Calculated properties

Within r2SCAN meta-GGA, HfFe2Al5 in I4/mmm is found to have a sizes of spin moments (with spin-orbit coupling, Fe) of 2.42 μB and a net spin moment (with spin-orbit coupling) of 4.37 μB per formula unit.
NiIr2Pt in P4mm was studied in r2SCAN meta-GGA, where its sizes of spin moments (with spin-orbit coupling, Ni) equals 0.54 μB.
Within r2SCAN meta-GGA, Ag2Cu2NpS4 in C2/m is found to have a sizes of spin moments (with spin-orbit coupling, Np) of 2.81 μB.
InPuO4(OH)2 in P-1 was studied in r2SCAN+U, where its sizes of spin moments (with spin-orbit coupling, Pu) equals 0.97 μB.
TlCaCo2Br8 in P-1 was studied in r2SCAN+U+rVV10, where its sizes of spin moments (with spin-orbit coupling, Co) equals 2.62 μB.
Within r2SCAN meta-GGA, Co14NiIr in P4/mmm is found to have a sizes of spin moments (with spin-orbit coupling, Co) of 1.97 μB, a sizes of spin moments (with spin-orbit coupling, Ni) of 0.77 μB, a sizes of spin moments (with spin-orbit coupling, Ir) of 0.71 μB and a net spin moment (with spin-orbit coupling) of 27.46 μB per formula unit.
Within r2SCAN+rVV10, TlRhNpSe3 in Cmcm is found to have a sizes of spin moments (with spin-orbit coupling, Np) of 3.01 μB and a net spin moment (with spin-orbit coupling) of 0.09 μB per formula unit.
K3CeSb2Te6 in C2/m was studied in r2SCAN+rVV10, where its sizes of spin moments (with spin-orbit coupling, Ce) equals 1.01 μB and its net spin moment (with spin-orbit coupling) equals 0.99 μB per formula unit.
PbTcCl6 in C2/m was studied in r2SCAN+rVV10, where its sizes of spin moments (with spin-orbit coupling, Tc) equals 2.00 μB.
Rb2USe2Br2 in I4/mmm was studied in r2SCAN+rVV10, where its sizes of spin moments (with spin-orbit coupling, U) equals 1.81 μB.
ZrCoRhSn in F-43m was studied in r2SCAN meta-GGA, where its sizes of spin moments (with spin-orbit coupling, Co) equals 1.68 μB, its sizes of spin moments (with spin-orbit coupling, Rh) equals 0.38 μB and its net spin moment (with spin-orbit coupling) equals 2.00 μB per formula unit.
Fe2O2(TeO3) in P2_1/c was studied in r2SCAN+U, where its sizes of spin moments (with spin-orbit coupling, Fe) equals 3.91 μB.
Within r2SCAN+U, Tutton salt Tl2Cu(SeO4)2·6H2O is found to have a sizes of spin moments (with spin-orbit coupling, Cu) of 0.78 μB and a net spin moment (with spin-orbit coupling) of 1.00 μB per formula unit.
Within r2SCAN meta-GGA, Fe3IrPt4 in Pmma is found to have a sizes of spin moments (with spin-orbit coupling, Fe) of 3.30 μB, a sizes of spin moments (with spin-orbit coupling, Ir) of 0.35 μB, a sizes of spin moments (with spin-orbit coupling, Pt) of 0.31 μB and a net spin moment (with spin-orbit coupling) of 11.06 μB per formula unit.
CuSn(NH3)2(OH)6 in P-1 was studied in r2SCAN+U+rVV10, where its sizes of spin moments (with spin-orbit coupling, Cu) equals 0.70 μB.
Within r2SCAN meta-GGA, Ag4SnF10 in I4/m is found to have a sizes of spin moments (with spin-orbit coupling, Ag) of 0.33 μB and a net spin moment (with spin-orbit coupling) of 1.94 μB per formula unit.
ZrIBr2 in Ama2 was studied in r2SCAN+rVV10, where its sizes of spin moments (with spin-orbit coupling, Zr) equals 0.18 μB.
YbPdF4 in I4/mcm was studied in r2SCAN meta-GGA, where its sizes of spin moments (with spin-orbit coupling, Yb) equals 0.71 μB and its sizes of spin moments (with spin-orbit coupling, Pd) equals 0.91 μB.
Rb2Np(PO4)2 in P-3 was studied in r2SCAN meta-GGA, where its sizes of spin moments (with spin-orbit coupling, Np) equals 2.50 μB.
Ta6Mo5Fe in Immm was studied in r2SCAN meta-GGA, where its sizes of spin moments (with spin-orbit coupling, Fe) equals 1.60 μB.
UIBrF in R3m was studied in r2SCAN+rVV10, where its sizes of spin moments (with spin-orbit coupling, U) equals 2.39 μB and its net spin moment (with spin-orbit coupling) equals 2.89 μB per formula unit.
Fe2Pu3N6 in I4/mmm was studied in r2SCAN meta-GGA, where its sizes of spin moments (with spin-orbit coupling, Fe) equals 1.71 μB, its sizes of spin moments (with spin-orbit coupling, Pu) equals 3.76 μB and its net spin moment (with spin-orbit coupling) equals 0.17 μB per formula unit.
Within r2SCAN+U, NiCr3P6Te2O24 in P1 is found to have a sizes of spin moments (with spin-orbit coupling, Ni) of 1.68 μB and a net spin moment (with spin-orbit coupling) of 1.99 μB per formula unit.
Within r2SCAN meta-GGA, CePtZn in Pnma is found to have a sizes of spin moments (with spin-orbit coupling, Ce) of 0.86 μB and a net spin moment (with spin-orbit coupling) of 0.99 μB per formula unit.
Within r2SCAN+rVV10, Y2In3PuTe6 in C2/m is found to have a sizes of spin moments (with spin-orbit coupling, Pu) of 4.83 μB.
Within r2SCAN+U, MnSn2TeO8 in Cmmm is found to have a sizes of spin moments (with spin-orbit coupling, Mn) of 4.08 μB.
Li3Ba2USe6 in C2/m was studied in r2SCAN+rVV10, where its sizes of spin moments (with spin-orbit coupling, U) equals 1.22 μB.
Within r2SCAN+rVV10, Mn2CrTe4 in Imma is found to have a sizes of spin moments (with spin-orbit coupling, Cr) of 3.64 μB, a sizes of spin moments (with spin-orbit coupling, Te) of 0.12 μB and a net spin moment (with spin-orbit coupling) of 12.06 μB per formula unit.
Zr2Co2Au in P4/mbm was studied in r2SCAN meta-GGA, where its sizes of spin moments (with spin-orbit coupling, Co) equals 1.25 μB.
Ce2HfVN5 in Cmc2_1 was studied in r2SCAN meta-GGA, where its sizes of spin moments (with spin-orbit coupling, V) equals 0.52 μB and its net spin moment (with spin-orbit coupling) equals 1.72 μB per formula unit.
FeRhPt2 in Cmmm was studied in r2SCAN meta-GGA, where its sizes of spin moments (with spin-orbit coupling, Fe) equals 3.42 μB, its sizes of spin moments (with spin-orbit coupling, Rh) equals 0.54 μB, its sizes of spin moments (with spin-orbit coupling, Pt) equals 0.34 μB and its net spin moment (with spin-orbit coupling) equals 4.50 μB per formula unit.
PbCdMnCl6 in P-31c was studied in r2SCAN+U+rVV10, where its sizes of spin moments (with spin-orbit coupling, Mn) equals 4.49 μB.